CI3F [Pnma, no. 62], at 4.5 GPa by rVV10 (remark: doubtful) => hole mass (harmonic mean over directions) 0.781 m_e
Rb2SiH6 [Fm-3m, no. 225], (111) in-plane biaxial strain of -3% by vdW-DF2 => hole mass (harmonic mean over directions) 1.447 m_e
In4AlP4Sb [Imm2] by WC (remark: doubtful: the gap is so narrow that the bands may be inverted) => hole mass (harmonic mean over directions) 0.095 m_e
C2H2BClF3N [P-1, no. 2], at 1.5 GPa by rev-vdW-DF2 (remark: doubtful) => hole mass (harmonic mean over directions) 3.946 m_e
CaSnZn2O4 [Pmm2] by PBEsol => hole mass (harmonic mean over directions) 3.098 m_e
chalcopyrite AgGaS2 [I-42d, no. 122], (100) in-plane biaxial strain of -0.8% by PBEsol => hole mass (harmonic mean over directions) 0.358 m_e, energy relative to the unstrained cell 0.618 meV/atom, mean in-plane stress, positive in tension -0.529 GPa
K2SnHfSe4 [Imma, no. 74] by LDA => hole mass (harmonic mean over directions) 0.263 m_e
Sr2Al2Se5 [Ima2] by r²SCAN (remark: doubtful) => hole mass (harmonic mean over directions) 0.571 m_e
CdSe [R-3m] by rev-vdW-DF2 => hole mass (harmonic mean over directions) 0.405 m_e [measured: CdSe (P63mc): hole mass = 0.6 m_e]
cristobalite-type GeO2 [P4_12_12, no. 92], +2.4% (100) biaxial strain, out-of-plane dimension fixed by PBEsol => hole mass (harmonic mean over directions) 2.937 m_e, energy relative to the unstrained cell 1.682 meV/atom, mean in-plane stress, positive in tension 1.113 GPa
Cd5SnS5Se [Cm, no. 8] by LDA (remark: doubtful) => hole mass (harmonic mean over directions) 1.537 m_e
PbCdF4 [C2/m, no. 12], at the lattice parameters of PbCuF4 by optPBE-vdW => hole mass (harmonic mean over directions) 4.103 m_e
BaFeSeO6 [P312] by PBEsol (remark: doubtful: the gap is so narrow that the bands may be inverted) => hole mass (harmonic mean over directions) 1.806 m_e
SrLaFeSnO6 [Pc] by r²SCAN (remark: not the ground state; doubtful) => hole mass (harmonic mean over directions) 1.125 m_e
CCl3F3Ge [C2/m, no. 12] by r2SCAN+D3(BJ) (remark: doubtful) => hole mass (harmonic mean over directions) 4.574 m_e
Ba2AgSbO6 [I4/m, no. 87], -2.4% strain applied along the [001] axis by HSE06 (remark: doubtful: two programs disagree under PBEsol) => hole mass (harmonic mean over directions) 1.084 m_e